Computed values

Al2B [No. 164] by r²SCAN -> density of states within about 0.2 eV of the Fermi level 0.242 states/eV per atom, Drude plasma energy (mean over directions) 9.494 eV, Drude plasma energy (in the basal plane) 9.725 eV, Drude plasma energy (along c) 9.015 eV, resistivity times mean free path, ρλ (mean over directions) 7.438 10⁻¹⁶ Ω m², resistivity times mean free path, ρλ (in the basal plane) 7.144 10⁻¹⁶ Ω m²